Calculated properties

compound	symmetry	case	method	net spin moment [Bohr magnetons per atom]
cubic MnIrCoAl(110)	F-43m	6.2 Å thick film	DFT-PBEsol	0.99
L12 Ni3In(311)	-	6.7 Å thick film	DFT-HSE06	0.61
CeCuOTe	P4/nmm	-	DFT-r2SCAN	0.25
tetragonal Cs2VCl4Br2(100)	I4/mmm	11.0 Å thick film	HSE12s	0.11
YFe4Sn6	-	(001)-cut slab, thickness ≈ 9 Å, indices referred to the ordered cell, Pb substituted for the outermost Sn	DFT (LDA)	0.53
orthorhombic cobalt monosilicide (CoSi)	Pnma	(100)-oriented surface, 10.6 Å thick film	rMS-RPBEl	0.42
tetragonal MnAl4	I4/m	-	DFT (LDA)	0.23
Fe3Pt2	-	(001) film, about 9 Å thick ({100} on the underlying cubic axes), with Mn for the outermost Fe	vdW-DF-cx+SOC	2.29
orthorhombic Ta3Nb2Fe(100)	Cmmm	9.0 Å thick film	DFT-HSE06	0.26
hexagonal perovskite RbCoCl3	P63/mmc	(11-20) surface, 13.8 Å film	DFT-HSE06	0.60
monoclinic MnIr2Ga4	C2/m	-	HISS	0.51
MnFeAl2	-	(110)-cut slab, approximately 8 Å thick, with Co on the outermost Fe sites	DFT-HSE06	1.36